- H interstitial defect in the vicinity of the orthorhombic Hf0.5Zr0.5O2(100)/a-SiO2 interface, 4.1 Å into the orthorhombic Hf0.5Zr0.5O2 from interface 1, bonded to 1 O at charge +1, bonded to 1 Hf + 1 Zr at charge -1: HSE06 (remark: one site in one model; a metastable level; the H stays a proton, with its electrons on the stack's own atoms; this method missed its lab check) E(+1/0) − E_v, orthorhombic Hf0.5Zr0.5O2 5.18 eV, transition level below conduction band of orthorhombic Hf0.5Zr0.5O2 (+1/0) 0.39 eV, +1/0 CTL referenced to the VBM of amorphous SiO2 5.80 eV, thermodynamic transition level (+1/0), energy below the conduction band minimum of amorphous SiO2 1.67 eV, E(0/-1) − E_v, orthorhombic Hf0.5Zr0.5O2 2.64 eV, transition level below conduction band of orthorhombic Hf0.5Zr0.5O2 (0/-1) 2.93 eV